ReSSe [No. 164], two-dimensional (2D) nanosheet, 4L
functional: PBE+D3(BJ)
average nearest-neighbor distance ⟨dNN⟩: 2.437 Å
thickness d from the bottommost to the topmost atom: 22.53 Å
mean interlayer distance: 6.331 Å

SnSi7C8 [No. 6], neutral carbon antisite on the silicon site (site 5 of 7), supercell size: 32 atoms
functional: vdW-DF2
theoretical largest energy gap near the Fermi level: 1.675 eV
theoretical energy gap between occupied and unoccupied states: 1.675 eV